CrMoNi8 (P4/m, no. 83); LDA; heat of formation -0.08 eV/atom
Co3MgNiSc (R3m, no. 160); r²SCAN+rVV10; heat of formation -0.22 eV/atom